Crystal & Space group & Method & Remark & Debye temperature from elastic constants [K] \\
\hline
orthorhombic ordered Sn0.5Si0.5O2 & C2221, no. 20 & GGA-PBEsol & - & 264.5 \\
trigonal ordered Hf0.25Zr0.75AlN2 & P-3m1, no. 164 & PET-OMat-S (machine-learned potential) & - & 716.0 \\
cubic ordered PbTe0.25Se0.75 & Pm-3m, no. 221 & rev-vdW-DF2 & - & 192.5 \\
hexagonal ordered Ta0.5Nb0.5C & P-6m2, no. 187 & GGA-PBEsol & - & 503.3 \\
hexagonal Y2ScAlO6 & P-6m2, no. 187 & GGA-PBEsol & - & 586.5 \\
monoclinic Au2PTe3I2 & Pm, no. 6 & PET-OMat-S (machine-learned potential) & - & 125.1 \\
orthorhombic ordered In0.25Ga0.75P0.5Sb0.5 & Fmm2, no. 42 & GGA-PBEsol & doubtful & 288.0 \\
monoclinic ordered In0.8Ga0.2As0.4Sb0.6 & Cm, no. 8 & GGA-PBEsol & - & 217.7 \\
tetragonal ordered InSb0.5As0.5 & P-4m2, no. 115 & PET-OMat-S (machine-learned potential) & - & 205.6 \\